Calculated properties

Ga2Al3P2Sb3 (R3m)
functional: r²SCAN
formation energy from the elements: -0.34 eV/atom

CoNi2Al3 (P4/mmm, #123)
functional: r2SCAN+rVV10
remark: doubtful: it includes the strain energy of another functional's geometry
formation energy from the elements: -0.64 eV/atom

SnC7 (P-43m, #215)
functional: GGA-PBEsol
formation energy from the elements: 1.31 eV/atom

MgAlB4 (Immm, #71)
functional: PBEsol+D3
formation energy from the elements: -0.18 eV/atom

Ba4AsSe2F (P2/m)
functional: HSE
formation energy from the elements: -2.19 eV/atom

Mo3Ag2Cu3 (Amm2)
functional: GGA-PBEsol
formation energy from the elements: 0.41 eV/atom

Sn2Si5C (Cmm2, #35)
functional: LDA
formation energy from the elements: 0.36 eV/atom

VSn (I4/mmm)
functional: LDA
formation energy from the elements: -0.08 eV/atom

Ba2CaSbBr2Cl (P4/mmm, #123)
functional: r²SCAN
formation energy from the elements: -2.11 eV/atom

MoAu3Zn2 (P4/mmm, #123)
functional: HSE
remark: doubtful: it includes the strain energy of another functional's geometry
formation energy from the elements: -0.01 eV/atom

W2CoNi (Pmm2, #25)
functional: GGA-PBEsol
formation energy from the elements: 0.01 eV/atom

V2IrC (R3m, #160)
functional: PET-OMat-S (machine-learned potential)
formation energy from the elements: -0.56 eV/atom